Computed values

[r²SCAN] Ir₈Rh intermetallic (space group I4/mmm, #139): density of states within about 0.2 eV of the Fermi level = 0.883 states/eV per atom
[PET-MAD-S 1.6 (machine-learned potential)] NiAs-type BaO (space group P63/mmc), Ti substituting for Ba, 1 in 18: substitution energy = 1.43 eV
[GGA-PBEsol] Li2WF6 (space group P-31m), neutral H interstitial, 27-atom cell, from the pure elements: defect formation energy = 2.03 eV
[LDA] L12 FePt₃, Fe-site Si, 1 out of 8 (remark: not the ground state): substitution energy = -0.78 eV